First-principles data

a shorted capacitor of tetragonal (P4mm) BaTiO3 (001) between V(001) electrodes, 16 cation planes thick, ending in TiO2 below and BaO above, bcc V strained to fit the film, abrupt single-domain model, polarized away from the top interface, planes counted from the interface that the polarization points away from | r2SCAN+rVV10 (remark: not checked against measurements; the electrode is strained by up to 5.9%) | DOS at the Fermi level in cation layer 1 0.031 per eV per cation | DOS at the Fermi level in cation layer 2 0.57 per eV per cation | DOS at the Fermi level in cation layer 3 0.0063 per eV per cation | DOS at the Fermi level in cation layer 4 0.47 per eV per cation | DOS at the Fermi level in cation layer 5 0.0047 per eV per cation | DOS at the Fermi level in cation layer 6 0.28 per eV per cation
hydroxylated anatase TiO2(001) (4.7 terminal OH per nm²) with adsorbed HF, coverage 0.78 per nm², intact | ωB97M-V//r2SCAN+rVV10 (remark: not checked against measurements; the real surface's reconstruction is left out; at best metastable, as a reacted form is lower in r2SCAN+rVV10) | electronic adsorption energy ΔE_ads, exothermic negative -0.60 eV
bare (-111) surface of the monoclinic polymorph of ZrO2, ordered monolayer of the phosphonic acid C2H7O3P (R-PO(OH)2 → RPO3H* + H*, R = ethyl, H* on a surface anion), 2.25 molecules per nm², 1 per cell | rev-vdW-DF2 (remark: not checked against measurements; protons moved, so the layer isn't quite the equation's product) | grafting energy per molecule from the vapour onto the ungrafted surface (favourable when negative) -3.51 eV | ΔE_rxn per unit area (vs uncoated surface + gas, negative if exothermic) -7.9 eV/nm²
a-Ga2O3, O atom (bonded to 3 Ga; 3.53 Å from the defect) at an O vacancy (charge +2; the missing O was bonded to 3 Ga; nearest metals Ga at 2.3 Å, Ga at 2.4 Å, Ga at 2.7 Å, Ga at 3.0 Å and Ga at 3.3 Å) | HSE06 on r2SCAN geometries (remark: such values missed their lab check; a learned potential made the glass) | ¹⁷O quadrupolar coupling constant C_Q 6.23 MHz